Calculated properties

Q: What does DFT (PBEsol) give for Al₅Co₃ (Pm) (-1% (001) biaxial strain)?
A: The N(E) within ~0.2 eV of EF is 0.616 states/eV per atom, the strain energy Es is 2.518 meV per atom and the ⟨σ∥⟩ (tension positive) is -3.271 GPa.

Task: estimate the DFT-LDA result for CuAuGe₂ (P3̄m1).
Answer: computed bandgap 0.00 eV

Q: What does DFT (PBE) give for a sheet of In6TeS5 (+1.5% uniaxial strain along a shortest lattice vector) (remark: doubtful)?
A: The conduction band minimum below the vacuum level is 4.44 eV.

Q: What does DFT (PBEsol) give for yavapaiite-type MoBaP₂O₈ (+1.6% (001) biaxial strain)?
A: The computed bandgap is 0.00 eV.